{"compound": "β-Ga₂O₃", "space_group": "C2/m, No. 12", "system": "(Be_Ga + Liᵢ) complex, in its lowest form at each charge", "method": "HSEsol", "remark": "the supercell may bias an open shell's anisotropy; not checked against measurements", "slope of the formation energy with tensile biaxial strain in the (001) plane (charge +1, Fermi level at the valence band top) [meV/%]": 27, "slope of the formation energy with tensile strain under uniaxial stress along [100] (charge +1, Fermi level at the valence band top) [meV/%]": -70}
{"compound": "rhombohedral perovskite LaAlO₃", "system": "Ca_La, in its lowest form at each charge", "method": "DD-r2SCAN", "remark": "rough, as the host's stress is far from linear; the supercell may bias an open shell's anisotropy; not checked against measurements", "slope of the formation energy with tensile biaxial strain in the (001) plane (charge +1, Fermi level at the valence band top) [meV/%]": -11, "slope of the formation energy with tensile strain under uniaxial stress along [100] (charge +1, Fermi level at the valence band top, minimum over orientations) [meV/%]": -26, "slope of the formation energy with tensile strain under uniaxial stress along [100] (charge +1, Fermi level at the valence band top, maximum over orientations) [meV/%]": 9}
{"compound": "α-quartz SiO₂", "space_group": "P3₂21, No. 154", "system": "(Hf_Si + S_O) complex, in its lowest form at each charge", "method": "DFT (r2SCAN)", "remark": "the supercell may bias an open shell's anisotropy; not checked against measurements", "slope of the formation energy with tensile biaxial strain in the (001) plane (charge +1, Fermi level at the valence band top) [meV/%]": -105, "slope of the formation energy with tensile strain under uniaxial stress along [100] (charge +1, Fermi level at the valence band top, minimum over orientations) [meV/%]": -95, "slope of the formation energy with tensile strain under uniaxial stress along [100] (charge +1, Fermi level at the valence band top, maximum over orientations) [meV/%]": 49}
{"compound": "cubic Y₂O₃", "space_group": "Ia3̄, No. 206", "system": "(F_O + Ge_Y) complex, in its lowest form at each charge", "method": "DFT (r2SCAN)", "remark": "the supercell may bias an open shell's anisotropy; not checked against measurements", "slope of the formation energy with tensile biaxial strain in the (001) plane (charge -1, Fermi level at the valence band top, minimum over orientations) [meV/%]": -92, "slope of the formation energy with tensile biaxial strain in the (001) plane (charge -1, Fermi level at the valence band top, maximum over orientations) [meV/%]": -38, "slope of the formation energy with tensile strain under uniaxial stress along [110] (charge -1, Fermi level at the valence band top, minimum over orientations) [meV/%]": -57, "slope of the formation energy with tensile strain under uniaxial stress along [110] (charge -1, Fermi level at the valence band top, maximum over orientations) [meV/%]": 20}
{"compound": "ferroelectric orthorhombic HfO₂", "system": "(Si_Hf + Ta_Hf) complex, in its lowest form at each charge", "method": "hybrid DFT (HSE06)", "remark": "the supercell may bias an open shell's anisotropy; not checked against measurements", "slope of the formation energy with tensile biaxial strain in the (001) plane (charge -2, Fermi level at the valence band top) [meV/%]": -173, "slope of the formation energy with tensile strain under uniaxial stress along [100] (charge -2, Fermi level at the valence band top) [meV/%]": -11}
{"compound": "cuprite Cu₂O", "system": "(Cl_O + Zn_Cu) complex, in its lowest form at each charge", "method": "DFT (r2SCAN)", "remark": "the supercell may bias an open shell's anisotropy; not checked against measurements", "slope of the formation energy with tensile biaxial strain in the (001) plane (charge +1, Fermi level at the valence band top, minimum over orientations) [meV/%]": -56, "slope of the formation energy with tensile biaxial strain in the (001) plane (charge +1, Fermi level at the valence band top, maximum over orientations) [meV/%]": 15, "slope of the formation energy with tensile strain under uniaxial stress along [110] (charge +1, Fermi level at the valence band top, minimum over orientations) [meV/%]": -13, "slope of the formation energy with tensile strain under uniaxial stress along [110] (charge +1, Fermi level at the valence band top, maximum over orientations) [meV/%]": 6}
{"compound": "HfZrO4", "space_group": "Pc", "system": "La on Hf's site next to a vacancy of O, an ordered alloy, in its lowest form at each charge", "method": "hybrid DFT (HSE06)", "remark": "the supercell may bias an open shell's anisotropy; not checked against measurements", "slope of the formation energy with tensile biaxial strain in the (001) plane (charge 0) [meV/%]": -152, "slope of the formation energy with tensile strain under uniaxial stress along [100] (charge 0) [meV/%]": -53}
{"compound": "sapphire (Al₂O₃)", "system": "(Ca_Al + F_O) complex, in its lowest form at each charge", "method": "DD-r2SCAN", "remark": "the supercell may bias an open shell's anisotropy; not checked against measurements", "slope of the formation energy with tensile biaxial strain in the (001) plane (charge +1, Fermi level at the valence band top) [meV/%]": -297, "slope of the formation energy with tensile strain under uniaxial stress along [100] (charge +1, Fermi level at the valence band top, minimum over orientations) [meV/%]": -158, "slope of the formation energy with tensile strain under uniaxial stress along [100] (charge +1, Fermi level at the valence band top, maximum over orientations) [meV/%]": -55}
{"compound": "rutile SnO₂", "space_group": "P4₂/mnm, No. 136", "system": "(Ga_Sn + Sb_Sn) complex, in its lowest form at each charge", "method": "DD-r2SCAN", "remark": "the pair may not be bound; the supercell may bias an open shell's anisotropy; not checked against measurements", "slope of the formation energy with tensile biaxial strain in the (001) plane (charge +2, Fermi level at the valence band top) [meV/%]": 60, "slope of the formation energy with tensile strain under uniaxial stress along [100] (charge +2, Fermi level at the valence band top) [meV/%]": 12}
{"compound": "rock-salt TaC", "system": "W_Ta", "method": "DFT (r2SCAN)", "remark": "not checked against measurements", "slope of the formation energy with tensile biaxial strain in the (001) plane [meV/%]": 53, "slope of the formation energy with tensile strain under uniaxial stress along [100] [meV/%]": 23}
{"compound": "MgO", "space_group": "Fm3̄m, No. 225", "system": "(Sc_Mg + Sc_Mg) complex, in its lowest form at each charge", "method": "DD-r2SCAN", "remark": "the supercell may bias an open shell's anisotropy; not checked against measurements", "slope of the formation energy with tensile biaxial strain in the (001) plane (charge +1, Fermi level at the valence band top, minimum over orientations) [meV/%]": -169, "slope of the formation energy with tensile biaxial strain in the (001) plane (charge +1, Fermi level at the valence band top, maximum over orientations) [meV/%]": -152, "slope of the formation energy with tensile strain under uniaxial stress along [110] (charge +1, Fermi level at the valence band top, minimum over orientations) [meV/%]": -110, "slope of the formation energy with tensile strain under uniaxial stress along [110] (charge +1, Fermi level at the valence band top, maximum over orientations) [meV/%]": -49}
{"compound": "rutile GeO₂", "space_group": "P4₂/mnm, No. 136", "system": "Os_Ge, in its lowest form at each charge", "method": "hybrid DFT (HSE06)", "remark": "the supercell may bias an open shell's anisotropy; not checked against measurements", "slope of the formation energy with tensile biaxial strain in the (001) plane (charge 0) [meV/%]": -34, "slope of the formation energy with tensile strain under uniaxial stress along [100] (charge 0) [meV/%]": -9}
{"compound": "sinoite (Si₂N₂O)", "system": "(F_O + P_Si) complex, in its lowest form at each charge", "method": "DD-r2SCAN", "remark": "the supercell may bias an open shell's anisotropy; not checked against measurements", "slope of the formation energy with tensile biaxial strain in the (001) plane (charge +1, Fermi level at the valence band top) [meV/%]": -78, "slope of the formation energy with tensile strain under uniaxial stress along [100] (charge +1, Fermi level at the valence band top) [meV/%]": -7}
{"compound": "bixbyite In2O3", "space_group": "Ia-3", "system": "C on O's site next to Ga on In's site, in its lowest form at each charge", "method": "hybrid DFT (HSE06)", "remark": "not checked against measurements", "slope of the formation energy with tensile biaxial strain in the (001) plane (charge +4, Fermi level at the valence band top, minimum over orientations) [meV/%]": -258, "slope of the formation energy with tensile biaxial strain in the (001) plane (charge +4, Fermi level at the valence band top, maximum over orientations) [meV/%]": -70, "slope of the formation energy with tensile strain under uniaxial stress along [110] (charge +4, Fermi level at the valence band top, minimum over orientations) [meV/%]": -121, "slope of the formation energy with tensile strain under uniaxial stress along [110] (charge +4, Fermi level at the valence band top, maximum over orientations) [meV/%]": 12}
{"compound": "HfSiO4", "space_group": "I41/amd", "system": "F on O's site next to La on Hf's site, in its lowest form at each charge", "method": "hybrid DFT (HSE06)", "remark": "the supercell may bias an open shell's anisotropy; not checked against measurements", "slope of the formation energy with tensile biaxial strain in the (001) plane (charge +1, Fermi level at the valence band top) [meV/%]": -288, "slope of the formation energy with tensile strain under uniaxial stress along [100] (charge +1, Fermi level at the valence band top, minimum over orientations) [meV/%]": -164, "slope of the formation energy with tensile strain under uniaxial stress along [100] (charge +1, Fermi level at the valence band top, maximum over orientations) [meV/%]": -110}
{"compound": "zircon (ZrSiO₄)", "system": "(F_O + Va_Si) complex, in its lowest form at each charge", "method": "DFT (r2SCAN)", "remark": "the supercell may bias an open shell's anisotropy; not checked against measurements", "slope of the formation energy with tensile biaxial strain in the (001) plane (charge 0) [meV/%]": -64, "slope of the formation energy with tensile strain under uniaxial stress along [100] (charge 0, minimum over orientations) [meV/%]": -67, "slope of the formation energy with tensile strain under uniaxial stress along [100] (charge 0, maximum over orientations) [meV/%]": 6}